Simulation summary

* Ru(0001)-(2×2) with 0.25 ML of O in hcp sites, I atom (bonded to Si) of intact adsorbed SiI4, surface coverage 0.99 nm⁻²: r²SCAN+rVV10 (remark: at best metastable, as a reacted form is lower) I–Si bond length 2.52 angstrom, height h above the top non-H atom of the adsorbate-free slab 4.3 angstrom